Compound  System  Theory  Remark  Effective activation energy of defect diffusion, charge state +1, 100 to 400 °C [eV]  log D0 (base 10, D0 in cm²/s) from the Arrhenius relation D = D0 exp(-Ea/kT), q = +1, 100 to 400 °C
interstitial H in amorphous In2O3 (in cells of 150 atoms)  150-atom model no. 3  HSE06 + transition-state theory with r2SCAN prefactors  a learned potential made the glass; the activation energy is too high, to judge by measurements on In-Ga-Zn oxides  1.10  -2.7
amorphous indium silicon oxide (In:Si = 5:1 in atomic ratio) with interstitial hydrogen  155-atom model no. 5  HISS + transition-state theory with r2SCAN prefactors  a learned potential made the glass; the activation energy is too high, to judge by measurements on In-Ga-Zn oxides  1.21  -1.3